Within r²SCAN on r²SCAN+rVV10 geometries, the reaction Zn-O + H2S → Zn-SH + H-O of one molecule with one Zn-O bond in amorphous InGaZnO4 (at one 1.97 Å bond picked for a low transition state and for a low product, with the attacked Zn bonded to 4 O, and the leaving O to 2 Zn and 2 In at angles of 84°, 113° and 166° to the bond) (remark: not checked against measurements; a learned potential made the glass; other bonds change too; the search is unsure in glasses with a metal) is found to have an energy of the pre-reaction complex relative to the gas-phase molecule and the bare glass of 1.46 eV. The reaction Zr-O + H2 → Zr-H + H-O of one molecule with one Zr-O bond in amorphous Zr2Al2O7 (at one 2.12 Å bond picked for a low transition state, with the attacked Zr bonded to 6 O, and the leaving O to 2 Al and 1 Zr at angles of 108° and 130° to the bond) was studied in r²SCAN on r²SCAN+rVV10 geometries (remark: not checked against measurements; a learned potential made the glass; the search is unsure in glasses with a metal), where its energy of the pre-reaction complex relative to the gas-phase molecule and the bare glass equals 0.49 eV.